Q: What does r²SCAN+rVV10 give for the monoclinic polymorph of ZrO₂ (space group P21/c) (εxx = εyy = +2% referred to the polar phase's (101) plane, this phase's own lowest-energy orientation) (remark: not checked against measurements)?
A: The shortest edge of the pseudocubic cell is 5.038 Å, the middle edge of the pseudocubic cell is 5.121 Å and the longest edge of the pseudocubic cell is 5.162 Å.

Task: estimate the HSE06-D3(BJ)//r²SCAN+rVV10 result for the reaction Zr* + F* + SiH4(g) → ZrH* + SiH3F(g) at a top Zr atom (originally bonded to 6 F) on beta-ZrF₄ (100) (periodic surface cell, 1.54 nm² in area) (remark: not checked against measurements).
Answer: reaction energy of the ligand's uptake 1.09 eV

Task: estimate the transition-state theory on RPBE//r²SCAN+rVV10 result for the reaction H* + H* → H2(g) (recombinative desorption) at two neighbouring top atoms (Ga-H and Ga-H) on hydrogen-covered GaN(0001) (0.75 ML H coverage, 1.05 nm² surface cell) (remark: r2SCAN+rVV10 missed its lab check on barriers).
Answer: log10 of the rate constant of crossing the barrier in s⁻¹ (700 °C) 2.4, log10 of the rate constant of crossing the barrier in s⁻¹ (900 °C) 4.5 and log10 of the rate constant of crossing the barrier in s⁻¹ (1100 °C) 6.0

Q: What does transition-state theory on r²SCAN+rVV10 give for one Cl2 molecule in amorphous SiOCN (hydrogen content 11 at.%, cell composition Si₄₀O₄₀N₁₈C₁₀H₁₄) (at the limiting constriction of one cell, ringed by 11 Si, 1 C, 3 N and 7 O atoms, centre 2.12 Å from the nearest atom of the unperturbed matrix, nearest contact Cl–H at 2.46 Å) (remark: not checked against measurements; the glass is a bond-switching model; may hold only below about 10^4 Pa; for the intact gas, which may also react with the glass; uncertain by an order of magnitude or more; a real film may be far more permeable)?
A: The log10 of the permeability in mol/(m s Pa) (that cell's, dilute gas, 25 °C) is -21.7.